First-principles data

formula  system  theory  remark  result
aqueous reaction Si(CH3)2(OCH3)(CH2OC(O)(C(CH3)(=CH2))) + H2O → Si(OH)(CH3)2(CH2OC(O)(C(CH3)(=CH2))) + CH3OH  undissociated species, c = 1 mol/L, pure H2O as implicit solvent only  ωB97M-V/SMD//B3LYP-D4  checked against only a few measurements  Δ_rG(25 °C) -11.1 kJ/mol; reaction electronic energy -2.1 kJ/mol
formation of Si(NH2)3(OS(O)2(OH)) and SiH3(NH2) from Si(NH2)3(NHSiH3) and H2SO4 in water  undissociated species, c = 1 mol/L, pure H2O as implicit solvent only  ωB97M-V/C-PCM//B3LYP-D4  checked against only a few measurements  Δ_rG(25 °C) -108.8 kJ/mol
the aqueous reaction Si(OH)2(CH3)(OSiH3) + HCl → SiCl(OH)2(CH3) + SiH3(OH)  undissociated molecules at 1 mol/L in pure water, no explicit solvent  DLPNO-CCSD(T)/CBS//B3LYP-D4 plus ωB97M-V/SMD solvation  checked against only a few measurements  Δ_rG(25 °C) 10.5 kJ/mol
aqueous reaction H3PO4 + Ga(OH)2(OGa(OH)2(H2O))(H2O) → P(O)(OH)2(OGa(OH)2(H2O)) + Ga(OH)3(H2O)  undissociated species, c = 1 mol/L, pure H2O as implicit solvent only  ωB97M-V/SMD//B3LYP-D4  checked against only a few measurements  Δ_rG(25 °C) 1.1 kJ/mol; reaction electronic energy -0.1 kJ/mol